Task: estimate the HSEsol+SOC result for InSbGeTe4 (R3m) (+2% biaxial strain in the (0001) plane, other dimensions held).
Answer: computed energy gap 0.45 eV

Q: What does sX-LDA give for ordered SnS1.75Se0.25 (R3m)?
A: The computed energy gap is 1.43 eV.

Task: estimate the HSE06 result for the aluminum bismuth oxide AlBiO3 (C2/m).
Answer: computed energy gap 3.61 eV

Q: What does HSEsol+SOC give for tetragonal AgInS2?
A: The computed energy gap is 1.40 eV.
In the lab, it shows a band gap of 1.87 eV (tetragonal chalcopyrite).

Q: What does HSE06 give for intermetallic ZnV2Ga4 (I4/mmm) (at the lattice parameters of MgV2Ga4)?
A: The computed energy gap is 0.00 eV.

Q: What does r²SCAN+SOC give for intermetallic Ti3Ta6Mo2W (Immm)?
A: The computed energy gap is 0.00 eV.

Q: What does r²SCAN+SOC give for Cu3TaS2Te2 (Cmm2) (+3% uniaxial strain along [010], other dimensions held)?
A: The computed energy gap is 1.31 eV.

Task: estimate the HSEsol result for ordered Mg0.6Zn0.2Cd0.2 (Imm2).
Answer: computed energy gap 0.00 eV

Q: What does LC-ωPBE give for tetragonal HfO2?
A: The computed energy gap is 11.90 eV.
When HfO2 (phase not stated) is measured, the band gap is 5.78 eV.

Task: estimate the HISS result for intermetallic LaAg2Al2 (I4/mmm).
Answer: computed energy gap 0.00 eV

Q: What does B3LYP give for Al2SSe2 (I41md)?
A: The computed energy gap is 4.03 eV.

Q: What does r²SCAN50 give for ordered InSe0.25S0.75 (Cm) (+1% (100) biaxial strain, out-of-plane dimension fixed)?
A: The computed energy gap is 3.51 eV.

Task: estimate the HSE06 result for intermetallic SmAg2In (I4/mmm).
Answer: computed energy gap 0.00 eV

Task: estimate the SCAN+rVV10 result for the cobalt tungsten silicide Co2WSi6 (C222).
Answer: computed energy gap 0.00 eV

Q: What does HSE06 give for ZnSiPBi (I212121)?
A: The computed energy gap is 0.54 eV.

Task: estimate the HSE06 result for the palladium silver fluoride PdAg2F6 (P-31m).
Answer: computed energy gap 2.21 eV

Q: What does HSE12 give for the magnesium cadmium oxide MgCd2O3 (Cc)?
A: The computed energy gap is 2.43 eV.

Q: What does HSE06 give for BaMgAsF (P4/nmm) (at the lattice parameters of BaMgPF)?
A: The computed energy gap is 2.22 eV.

Q: What does rev-vdW-DF2 give for In4AlP2N3 (Imm2)?
A: The computed energy gap is 0.00 eV.

Q: What does PBEsol give for LaGeN2F (Cmcm) (-2.4% uniaxial strain along [100])?
A: The computed energy gap is 1.37 eV.

Task: estimate the r²SCAN+rVV10 result for YScNi4Ga2 (P-6m2).
Answer: computed energy gap 0.00 eV

Task: estimate the DD-r²SCANH result for ordered In0.2Al0.8Sb (I-4m2).
Answer: computed energy gap 1.77 eV

Q: What does LDA give for Pb3SnSe2S2 (C2/m)?
A: The computed energy gap is 0.00 eV.

Task: estimate the r²SCAN-L result for intermetallic MgPd2Ga (Fm-3m).
Answer: computed energy gap 0.00 eV

Q: What does PBEsol give for the titanium silver antimonide TiAg2Sb (P4/mmm)?
A: The computed energy gap is 0.00 eV.

Task: estimate the HSE06 result for the magnesium aluminum zirconium oxide MgAl2ZrO6 (P-3m1).
Answer: computed energy gap 3.20 eV

Task: estimate the AM05 result for Cs3BO3 (P63/m).
Answer: computed energy gap 1.11 eV

Q: What does PBEsol+D3(BJ) give for K6B2Sb3As (P1)?
A: The computed energy gap is 1.17 eV.

Q: What does HSE06 give for YSi2TaS8 (I-4m2)?
A: The computed energy gap is 1.75 eV.

Q: What does HSE06 give for the copper lanthanum nitride CuLa2N2 (I4/mmm)?
A: The computed energy gap is 0.00 eV.

Task: estimate the PBEsol result for MoGeSi (P-62m).
Answer: computed energy gap 0.00 eV

Q: What does PBEsol give for the tin carbide Sn7C (P-43m)?
A: The computed energy gap is 0.00 eV.